Computed values

Sc4BBrCl4 in C2/m | r2SCAN | Sc–B nearest-neighbor distance: 2.28 Å | Sc–Cl nearest-neighbor distance: 2.56 Å | Sc–Br nearest-neighbor distance: 2.89 Å
Au2Zn2In in I4/mmm | r2SCAN | hyperbolic bandwidth: 0.00 eV | absorptive part ε_2 of the interband dielectric function averaged from 800 to 2500 nm: 53